DFT results

intermetallic HfCr4Zn3 (space group P4/mmm) by GGA-PBEsol (remark: not the ground state) → ρ_calc 8.367 g/cm³, ⟨dNN⟩ 2.638 Å, a-axis lattice constant 3.077 Å, unit-cell edge length c 12.21 Å, d_avg (Zn site to first-shell neighbours) 2.776 Å
ZrTaVMoS8 (space group Pmm2) by r2SCAN+D3(BJ) → ρ_calc 4.848 g/cm³, ⟨dNN⟩ 2.422 Å, a-axis lattice constant 3.310 Å, unit cell dimension b 12.15 Å, unit-cell edge length c 5.752 Å, ⟨d⟩ from the V site to its 6 NNs 2.387 Å